Computed values

1. Y2Pt3PdGa2 [P3m1], neutral Ga-on-Pd antisite, 32-atom cell: HSE06 DOS near EF (about ±0.4 eV) 0.397 states/eV per atom
2. powellite (calcium molybdate), copper at the calcium position (Cu_Ca), substituted fraction x = 1/4: r2SCAN unit-cell edge length a 5.171 Å, cell parameter along the c axis 11.48 Å, average bond length at the dopant site (8 nearest neighbors) 2.454 Å, per-atom volume change ΔV/V0 -1.498 %
3. triclinic Cs2SbSnH [P-1], neutral copper in an interstitial position (Cu_i), pure-element reservoirs, 30-atom supercell: LDA (remark: doubtful: it includes the strain energy of another functional's geometry) E_f 1.30 eV
4. cubic MgSc2Ir [Fm-3m]: HSE12s DOS near EF (about ±0.4 eV) 0.586 states/eV per atom
5. trigonal ZrP2O6F2 [P-3m1], isolated sheet, 3-layer-thick film: HSE06+D3 IP 9.24 eV
6. tetragonal Mg2AgInS4 [I-42m], antimony at the magnesium position (Sb_Mg), substituted fraction x = 1/10: r2SCAN unit-cell edge length a 5.801 Å, cell parameter along the c axis 11.46 Å, average bond length at the dopant site (4 nearest neighbors) 2.730 Å, per-atom volume change ΔV/V0 2.065 %
7. orthorhombic BaIn2Ga [Amm2]: PBEsol (remark: without LO-TO splitting) highest optical phonon frequency at Γ 144 cm^-1
8. orthorhombic Mg4La2NiAu(010) slab [Amm2], 11.0 Å slab: r2SCAN electron work function 3.20 eV
9. LaIr [P63/mmc], Ba substituting for La, 1 in 16: BEEF-vdW DOS near EF (about ±0.4 eV) 0.461 states/eV per atom
10. orthorhombic MgPrPtIn3 [Pmma]: PBEsol average volume per atom 22.2 Å3/atom
11. hexagonal iridium monoboride (IrB) [P-6m2], (11-20) surface, 7.5 Å slab: optB86b-vdW (remark: doubtful: it includes the strain energy of another functional's geometry) γ_surf 2.65 J m-2
12. pyrite-type zinc peroxide, germanium at the zinc position (Ge_Zn), substituted fraction x = 1/8: r2SCAN+rVV10 substitution energy 2.44 eV
13. tetragonal Co2PtSi2(100) slab [P4/mbm], 16.5 Å slab: r2SCAN-L (remark: doubtful: a missing or small moment may come from starting with too little spin, or none) DOS near EF (about ±0.2 eV) 0.704 states/eV per atom
14. hexagonal Ti4SnBiN2 [P-6m2], neutral vacancy on the nitrogen sublattice (V_N), pure-element reservoirs, 32-atom supercell: r2SCAN E_f 4.45 eV
15. Hf2Pt2S3Se5, Br substituting for S (site 1 of 3) in a sheet, 1 in 9: r2SCAN unit-cell edge length a 7.381 Å, b 12.29 Å, out-of-plane distance between the outermost atoms 3.218 Å, average bond length at the dopant site (3 nearest neighbors) 2.744 Å, change in the in-plane area per atom 0.726 %
16. rhombohedral CaHgI2 [R-3m]: PBEsol (remark: doubtful: it relaxed to a cell whose proportions differ from the given one's by over 8%) lowest zone-center optical phonon frequency (negative if imaginary) 18.51 cm^-1